First-principles data

diffusion of the interstitial H along the Σ5 (001) twist grain boundary in diamond-cubic Si, charge state -1 / r2SCAN (remark: not checked against measurements; no finite-size charge correction) / activation energy for migration along [310]: 0.81 eV
theta-TaN (P-6m2, No. 187), diffusion of the W_Ta-V_Ta complex, path: the lowest for long-range travel along one line / RPBE (remark: not checked against measurements) / activation barrier for hopping: 3.63 eV
cubic ZrC (Fm-3m, No. 225), tantalum diffusion via vacancies, substituting for Zr, as a complex with a vacant Zr site / r2SCAN (remark: not checked against measurements; a lower path may be missing; activation energies built on it missed their lab check) / barrier to long-range 3D migration: 5.56 eV / highest saddle-point energy for solute jumps, relative to the most stable solute–vacancy pair: 5.56 eV
diffusion of the pair of substitutional Al and a vacancy on Ni sites in bulk MnP-type NiSi / PBEsol (remark: not checked against measurements; a path might leave an antisite behind) / barrier to migration: 2.17 eV
diffusion of the pair of substitutional B and a vacancy on Si sites along the (114)[1-10] symmetric tilt grain boundary in C11b MoSi2 / r2SCAN (remark: not checked against measurements) / activation energy for migration along [1-10]: 1.49 eV / activation energy for migration along [22-1]: 2.59 eV / excess migration barrier over bulk for the easiest direction: 0.88 eV / migration barrier in the easiest direction minus the bulk's, plus the segregation energy: -2.56 eV
VN (P-6m2), Rh migration by the interstitial mechanism / RPBE on r²SCAN geometries (remark: not checked against measurements) / barrier to long-range 3D migration: 0.87 eV / highest saddle-point energy along the Rh diffusion path relative to bulk Rh: 12.50 eV
hexagonal ZrB₂ (P6/mmm, No. 191), sodium diffusion via vacancies, substituting for Zr, as a complex with a vacant Zr site / PBEsol on r²SCAN geometries (remark: not checked against measurements; a lower, disordered structure isn't counted; activation energies built on it missed their lab check) / in-plane migration barrier, (001) plane: 5.02 eV / upper bound on the 3D migration barrier: 8.48 eV / highest saddle-point energy for solute jumps, relative to the most stable solute–vacancy pair: 1.97 eV
sapphire (Al₂O₃), gold interstitial migration, path: the lowest for long-range travel, charge +1 / HSE06 (remark: not checked against measurements) / activation barrier for hopping: 1.40 eV / migration volume ΔVm = ∂Em/∂P: -0.3 Å3 / biaxial strain sensitivity of the activation energy for migration, (001) plane, tension positive: -21 meV/% / (∂Em/∂ε)_min over orientations, uniaxial stress along [100], tension positive: -88 meV/% / largest (most positive) strain coefficient of the migration energy among orientations, under uniaxial tension along [100]: 110 meV/%
hexagonal TaB₂ (P6/mmm, No. 191), nickel diffusion via vacancies, substituting for Ta, as a complex with a vacant Ta site / PBEsol on r²SCAN geometries (remark: not checked against measurements; activation energies built on it missed their lab check) / in-plane migration barrier, (001) plane: 5.09 eV / upper bound on the 3D migration barrier: 7.75 eV / highest saddle-point energy for solute jumps, relative to the most stable solute–vacancy pair: 5.09 eV
Ag (Fm-3m), Be migration by the vacancy mechanism, on Ag's site, paired with a vacancy of Ag / r2SCAN (remark: not checked against measurements) / barrier to long-range 3D migration: 0.30 eV / highest saddle-point energy for solute jumps, relative to the most stable solute–vacancy pair: 0.29 eV / Eb(solute–vacancy), with Eb > 0 for attraction: 0.03 eV
diffusion of the pair of substitutional Cu and a vacancy on Si sites along the (103)[010] symmetric tilt grain boundary in C11b WSi2 / RPBE (remark: not checked against measurements) / activation energy for migration along [010]: 1.71 eV / activation energy for migration along [-301]: 2.76 eV / excess migration barrier over bulk for the easiest direction: 1.16 eV / migration barrier in the easiest direction minus the bulk's, plus the segregation energy: -0.90 eV
cubic AlSc (Pm-3m, No. 221), potassium diffusion via vacancies, substituting for Al, as a complex with a vacant Al site / PBEsol on r²SCAN geometries (remark: not checked against measurements; the whole cell distorts, so it may depend on the cell's size; activation energies built on it missed their lab check) / barrier to long-range 3D migration: 2.68 eV / highest saddle-point energy for solute jumps, relative to the most stable solute–vacancy pair: 2.68 eV
RuSi (Pm-3m), Fe migration by the interstitial mechanism / RPBE on r²SCAN geometries (remark: not checked against measurements) / barrier to long-range 3D migration: 0.22 eV / highest saddle-point energy along the Fe diffusion path relative to bulk Fe: 5.67 eV
hexagonal Ti₃SiC₂ (P6₃/mmc, No. 194), gallium diffusion via vacancies, substituting for Si, as a complex with a vacant Si site / PBEsol on r²SCAN geometries (remark: not checked against measurements; activation energies built on it missed their lab check) / in-plane migration barrier, (001) plane: 0.90 eV / highest saddle-point energy for solute jumps, relative to the most stable solute–vacancy pair: 0.90 eV
diffusion of the pair of substitutional In and a vacancy on Al sites along the Σ5 (310)[001] symmetric tilt grain boundary in L12 Al3Sc / RPBE (remark: not checked against measurements) / activation energy for migration along [001]: 1.18 eV / activation energy for migration along [1-30]: 1.94 eV / excess migration barrier over bulk for the easiest direction: 0.20 eV / migration barrier in the easiest direction minus the bulk's, plus the segregation energy: -0.96 eV
WC (P-6m2), Bi migration by the vacancy mechanism, on C's site, paired with a vacancy of C / PBEsol on r²SCAN geometries (remark: not checked against measurements; activation energies built on it missed their lab check) / in-plane migration barrier, (001) plane: 4.12 eV / upper bound on the 3D migration barrier: 5.50 eV / highest saddle-point energy for solute jumps, relative to the most stable solute–vacancy pair: 4.12 eV
hexagonal NbSi₂ (P6₂22, No. 180), antimony interstitial migration / PBEsol on r²SCAN geometries (remark: not checked against measurements) / Em along [001]: 2.37 eV / barrier to long-range 3D migration: 2.83 eV / highest saddle-point energy along the Sb diffusion path relative to bulk Sb: 6.82 eV
diffusion of the pair of substitutional S and a vacancy on Si sites along the (011) twin boundary in C54 TiSi2, with a the shortest axis and c the longest / PBEsol (remark: not checked against measurements) / activation energy for migration along [100]: 1.54 eV / activation energy for migration along [01-1]: 1.54 eV / excess migration barrier over bulk for the easiest direction: 0.55 eV / migration barrier in the easiest direction minus the bulk's, plus the segregation energy: -0.04 eV
NbC (Fm-3m), Sb migration by the vacancy mechanism, on C's site, paired with a vacancy of C / RPBE on r²SCAN geometries (remark: not checked against measurements; the ideal crystal is unstable in this method; activation energies built on it missed their lab check) / barrier to long-range 3D migration: 2.93 eV / highest saddle-point energy for solute jumps, relative to the most stable solute–vacancy pair: 2.73 eV
tetragonal Mo₂N (I4₁/amd, No. 141), chromium interstitial migration / PBEsol on r²SCAN geometries (remark: not checked against measurements; the host's order may not be its lowest; the perfect host can distort, which makes this less sure) / Em along [001]: 0.09 eV / barrier to long-range 3D migration: 0.19 eV / highest saddle-point energy along the Cr diffusion path relative to bulk Cr: 4.80 eV
diffusion of the pair of substitutional Al and a vacancy on Ti sites along the Σ11 (113)[1-10] symmetric tilt grain boundary in rock-salt TiN / PBEsol (remark: not checked against measurements) / activation energy for migration along [33-2]: 3.00 eV
A-La₂O₃, bromine interstitial migration, path: the lowest for long-range travel within one plane, charge +1 / PBEsol (remark: not checked against measurements) / activation barrier for hopping: 2.17 eV / migration volume ΔVm = ∂Em/∂P: -5.5 Å3 / biaxial strain sensitivity of the activation energy for migration, (001) plane, tension positive: 62 meV/% / (∂Em/∂ε)_min over orientations, uniaxial stress along [100], tension positive: -69 meV/% / largest (most positive) strain coefficient of the migration energy among orientations, under uniaxial tension along [100]: 92 meV/%
hexagonal NbB₂ (P6/mmm, No. 191), rhenium diffusion via vacancies, substituting for Nb, as a complex with a vacant Nb site / r2SCAN (remark: not checked against measurements; the ideal crystal is unstable in this method; activation energies built on it missed their lab check) / in-plane migration barrier, (001) plane: 5.03 eV / upper bound on the 3D migration barrier: 7.81 eV / highest saddle-point energy for solute jumps, relative to the most stable solute–vacancy pair: 4.10 eV
diffusion of the pair of substitutional Cl and a vacancy on Al sites along the coincidence interface of Al3Sc(111) with O-terminated α-quartz SiO2(0001), matched at 3:4 surface cells, rotated by 30°, SiO2 strained by 1.7% and 1.7% / r2SCAN (remark: this method missed its lab check; an idealized interface; a lower structure may exist) / activation energy for migration along [10-1]: 2.83 eV / activation energy for migration along [-12-1]: 2.83 eV / excess migration barrier over bulk for the easiest direction: 1.24 eV / migration barrier in the easiest direction minus the bulk's, plus the segregation energy: -3.49 eV